DFT results

When a (11$\bar{2}$0) thin film of GaNTi$_6$ (thickness ≈ 12 Å, indices referred to the ordered cell) is calculated with GGA-PBEsol, the cell length a is 5.007 Å, the b-axis lattice constant is 6.404 Å, the mean nearest-neighbor separation is 2.113 Å and the vertical height h between the lowest and highest atoms is 10.50 Å.